r2SCAN+rVV10 predicts that trimethyl(pyrrolidino)silane adsorbed on bare α-MoO3(010) (coverage 0.77 per nm², intact) (remark: the gap nearly closes, so it's sensitive to the cell and method; at best metastable, as a reacted form is lower in r2SCAN+rVV10) has a shortest nonbonded distance from H of the adsorbed species to O of the substrate surface of 2.38 Å, a maximum change in Si–N bond length upon adsorption of 0.054 Å, a maximum change in C–N bond length upon adsorption of -0.016 Å and a maximum change in Si–C bond length upon adsorption of -0.013 Å. r2SCAN+rVV10 predicts that Ir(acac)3 on a hydroxylated α-Al2O3(0001) slab with 15.3 nm⁻² bridging OH (adsorbed without dissociation, 0.73/nm²) has a shortest nonbonded distance from H of the adsorbed species to O of the substrate surface of 2.21 Å. r2SCAN+rVV10 predicts that H2 on trimethylsilylated α-cristobalite SiO2(101) (2.4 OSiMe3 and 2.4 OH per nm²) (adsorbed without dissociation, 0.61/nm²) (remark: one of several forms of this termination) has a shortest nonbonded distance from H of the adsorbed species to O of the substrate surface of 2.57 Å and a largest adsorption-induced change in H-H bond length of 0.005 Å. r2SCAN+rVV10 predicts that Zr(NEtMe)4 adsorbed on 4H-SiC(0001), with one OH on each top Si atom (adsorbed without dissociation, 0.56/nm²) (remark: an idealized termination) has a shortest nonbonded distance from H of the adsorbed species to O of the substrate surface of 2.41 Å and a maximum change in Zr–N bond length upon adsorption of 0.043 Å.